Computed values

compound & case & functional & remark & transition-state energy (relative to the separated reactants) [eV] & activation barrier (from the adsorbed state) [eV] \\
\hline
amorphous SiO2 with 4.1 OH per 100 Å² of surface & reaction [C2H3O2]* + Ru(EtCp)(NC4H4) → EtCp* + [C2H3O2]Ru(NC4H4) (Ru(EtCp)(NC4H4) = (ethylcyclopentadienyl)(pyrrolyl)ruthenium) at a full inhibitor layer of acetic acid (bound by AcOH + OH* → C2H3O2* + H2O; 3.4 per nm²), less one molecule per cell,, 1.45 nm² supercell & rev-vdW-DF2//r²SCAN+rVV10 & not checked against measurements; from a constrained structure, not a true saddle; one patch of a glass that a learned potential made; the slab has a lower form & 2.42 & 3.45 \\